Computed values

Compound, Symmetry, System, Theory, Remark, Calculated bandgap energy [eV]
Ge2V2Te5, P-3m1, P-3m1 order with 29% unlike pairs, rVV10, -, 0.0
Ba3IrMn2O9, R3m, "biaxial ε∥ = -4.5%, (0001) plane", SCAN, doubtful: so small a gap may close between the k-points, 0.0
Ge3Sn, P3m1, "biaxial ε∥ = +1.5%, (11-20) plane", r²SCAN+D3(BJ), -, 0.0
Al2O6SrZr, P4/mmm, -, GW (G0W0@PBE), -, 3.1